First-principles data

Q: What does PBEsol ΔSCF on r2SCAN+rVV10 geometries give for a surface O atom (bonded to O and 2 Hf; level with the adsorbate-free surface's top heavy atom; one of 2 alike) beside reacted F2 (split into 2 × F (on Hf)) on HfO$_2$(001) (monoclinic, clean surface) (adsorbed at an areal density of 0.95/nm²) (remark: its lab check passed, but had no case like this; the surface is metastable, as it has a lower form; other products may be lower; less sure, as electrons probably drifted into a level that the hole pulls down)?
A: The O 1s BE (vs. E$_{vac}$ of the adsorbate-free surface, one-point calibration to experiment) is 537.88 eV and the XPS chemical shift of O 1s from the substrate component is 1.70 eV.